With DFT (PBEsol), we obtain for Mgᵢ⁰ in Mg₃La₃Ir₂Au [P31m] (27-atom supercell) a largest displacement of a host atom of 1.290 angstrom.

Calculations on Zr_Ta in TaMoAs₄ [Cm] (1/6 substitution) with BEEF-vdW yield a density of states within about 0.4 eV of the Fermi energy of 0.428 states/eV per atom.

With HSE06 hybrid DFT, we obtain for VPd₇(1 0 0) [I4/mmm] (7.7 Å thick film) (remark: doubtful: it includes the strain energy of another functional's geometry) a γ_surf of 1.59 J/m^2.

Calculations on Pt₅PdCu₄ [P4/mmm] with HISS yield a computed bandgap of 0.00 eV.